Simulation summary

1. SrZrSbAsO₈ (space group No. 8): SevenNet-l3i5+D3(BJ) (machine-learned potential) highest Gamma-point phonon wavenumber of the calculated cell 865.5 1/cm